crystal & space group & method & result \\
\hline
C$_{16}$H$_{13}$BrO$_{4}$ & P$\bar{1}$ & r²SCAN+rVV10 shifted to the HSE06 gap & RI at 589 nm (vibration direction 18° from b) 1.71; principal index of refraction at λ = 589 nm with vibration direction 22° from c 1.73; index of refraction at 589 nm along a principal axis tilted 26° from a 2.14 \\
AgTeO$_{4}$ & C2/c & r²SCAN shifted to the HSE06 gap & n(589 nm) for E ⊥ bc 4.90; refractive index n$_{b}$ at 589 nm 2.35; n (E ∥ c, λ = 589 nm) 4.94 \\
NbS$_{2}$ & Cmcm & r²SCAN+rVV10 shifted to the HSE06 gap & refractive index along the a axis at 589 nm 3.29; refractive index n$_{b}$ at 589 nm 2.88; n (E ∥ c, λ = 589 nm) 2.11 \\
ordered Cs$_{0.75}$Na$_{0.25}$Ge & Cmcm & r²SCAN shifted to the HSE06 gap & refractive index along the a axis at 589 nm 4.28; refractive index n$_{b}$ at 589 nm 3.53; n (E ∥ c, λ = 589 nm) 3.63 \\